Computed values

With r²SCAN, we obtain for the (114) surface of Nb7W (space group I4/mmm) (remark: on (114)) a barrier to splitting gaseous H2O in r2SCAN of 0.00 eV. Calculations on PdZnIn (space group Cmcm, orthorhombic) with r²SCAN+rVV10 yield a bulk modulus of 113 GPa. With HSE, we obtain for Na4OBr2 (space group I4/mmm, tetragonal) a theoretical band gap of 3.51 eV. With r²SCAN, harmonic, we obtain for K2PtAs2 (space group Cmcm, orthorhombic) a lowest optical phonon at Γ (negative if imaginary) by r2SCAN of 25 cm⁻¹, a highest phonon at Γ without the LO shift by r2SCAN of 290 cm⁻¹, a lowest phonon among the waves that double the cell (negative if imaginary) by r2SCAN of 23 cm⁻¹, a most imaginary phonon (negative, or 0 if there is none) by r2SCAN of 0 cm⁻¹, a top of the phonon spectrum by r2SCAN of 291 cm⁻¹ and a mean phonon frequency by r2SCAN of 117 cm⁻¹. Calculations on Al3GeCN3 (010) (space group Pm, monoclinic) with r²SCAN yield an ionization potential of 4.61 eV. With r²SCAN, we obtain for HfTiN (space group P4/nmm, tetragonal) a volume of 13.6 Å³ per atom. With r²SCAN+U, we obtain for FeV2O6 (space group C2/m, monoclinic) (remark: the magnetic order is undecided) a largest atomic moment of 3.37 μB, a magnetisation of 0.00 T and a lead of parallel spins over the best other order of -0.4 meV per magnetic atom. With r²SCAN, we obtain for Cd4ZnTe5 (space group R3m) an electronic permittivity by r2SCAN of 7.61.